Computed values

## wurtzite aluminum nitride, Ti–O complex (TiAl–ON), charge 0, spin 1, about Cs symmetry, nucleus: Al with 4 N at 1.84 to 1.90 Å, 3.16 Å from the atom with the most spin, mean of 2 alike
DFT-HSE06 results
remark: the isotropic part lacks core polarization
smallest-magnitude principal component of A(²⁷Al): 10.9 MHz
²⁷Al principal hyperfine constant Aii (middle in magnitude): 11.3 MHz
largest-magnitude principal component of A(²⁷Al): 13.8 MHz

## α-Al2O3 [R-3c], interstitial Ni, charge +2, spin 1, about S6 symmetry, nucleus: Al with 6 O at 1.81 to 2.08 Å, 2.83 Å from the atom with the most spin, mean of 6 alike
DFT-HSE06 results
remark: the isotropic part lacks core polarization
smallest-magnitude principal component of A(²⁷Al): 0.57 MHz
²⁷Al principal hyperfine constant Aii (middle in magnitude): -1.69 MHz
largest-magnitude principal component of A(²⁷Al): -1.80 MHz